Calculated properties

Within r2SCAN, LiCu6Al6 (space group Immm, orthorhombic) is found to have an ε″ (interband, 0.5 eV) of 89, an ε″ (interband, 0.75 eV) of 79, an ε″ (interband, 1 eV) of 58, an ε″ (interband, 1.25 eV) of 46, an ε″ (interband, 1.5 eV) of 31 and an ε″ (interband, 2 eV) of 19.

Within r2SCAN, Zr2Rh3Ir3 (space group Pmmm) is found to have a formation energy from the elements of -0.77 eV per atom.